Simulation summary

- (010)-oriented AuY<sub>2</sub> surface (Pnma), 14.7-Å-thick slab: PET-OMAD-S (machine-learned potential) specific surface energy 1.04 J/m²
- KMnCl3 (P21/m), (001) surface, 8.0 Å film: HISS (remark: not the ground state; doubtful: it includes the strain energy of another functional's geometry) specific surface energy 0.07 J/m²
- (110)-oriented cubic BiRb<sub>3</sub> surface, 12.6-Å-thick slab: HSE06 specific surface energy 0.19 J/m²
- (001)-oriented AuO surface (C2/c), 7.7-Å-thick slab: PBEsol specific surface energy 1.11 J/m²